Simulation summary

crystal & system & functional & remark & result \\
\hline
(2×2)-O/Ru(0001) (0.25 ML, hcp hollow) & surface Ru atom (bonded to 9 Ru, and to F of the adsorbate; 1.2 Å below the adsorbate-free surface's top heavy atom) beside intact adsorbed CF2, at a coverage of 0.99/nm² & PBEsol ΔSCF on r²SCAN+rVV10 geometries & its lab check passed, but had no case like this; at best metastable, as a reacted form is lower & Ru 3d5/2 BE (vs. E$_{F}$, one-point calibration to experiment) 279.61 eV; ΔBE(Ru 3d5/2) vs. the substrate peak -0.38 eV \\
hydroxylated α-Al$_{2}$O$_{3}$(0001) (15.3 bridging OH/nm²) & Ru atom (in a molecule with no bond to the surface; bonded to 7 C) of intact adsorbed tricarbonyl(1,3-cyclohexadiene)ruthenium, at a coverage of 0.73/nm² & r²SCAN ΔSCF on r²SCAN+rVV10 geometries & its lab check passed, but had no case like this; its calibration, in a metal, may not carry over; less sure for a transition metal in a compound & Ru 3d5/2 core ionization energy (relative to the vacuum level of the surface with no adsorbate, calibrated using one experimental peak) 286.56 eV \\
bare θ-TaN(0001), ending in Ta & Ru atom (bonded to 3 Ta of the surface) of reacted RuO4 (split into Ru (on Ta) and 4 × O (on Ta)), at a coverage of 1.12/nm² & PBEsol ΔSCF on r²SCAN+rVV10 geometries & its lab check passed, but had no case like this; the surface is metastable, as it has a lower form; its calibration, in a metal, may not carry over; other products may be lower; less sure for a transition metal in a compound & Ru 3d5/2 BE (vs. E$_{F}$, one-point calibration to experiment) 279.08 eV \\
bare RuAl(110) & surface Ru atom (bonded to 6 Al and 4 Ru, and to C of the adsorbate; 0.1 Å above the adsorbate-free surface's top heavy atom; one of 4 alike) beside intact adsorbed MgCp2, coverage 1.00 per nm² & RPBE ΔSCF on r²SCAN+rVV10 geometries & its lab check passed, but had no case like this; partly dissociated, with a bond stretched by over 18%; its calibration, in a metal, may not carry over; at best metastable, as a reacted form is lower & Ru 3d5/2 BE (vs. E$_{F}$, one-point calibration to experiment) 278.66 eV \\